First-principles data

r²SCAN run on K4NaAlP2 (space group Ibam) finished: mean atomic volume = 35.9 Å³ per atom
G₀W₀@r²SCAN (with r²SCAN's spin-orbit coupling added) run on beta-TeO2 (space group Pbca) finished: computed lowest direct energy gap at the G0W0 level including spin–orbit interaction = 3.76 eV, computed Eg,dir − Eg (G0W0+SOC) = 0.00 eV